Computed values

B at the Σ5 (310)/[001] symmetric tilt GB in body-centred cubic W, most stable interstitial site, one solute atom per 0.79 nm² by r2SCAN meta-GGA (remark: this method missed its lab check) -> segregation energy from an interstitial site in bulk W (negative if bound) -4.27 eV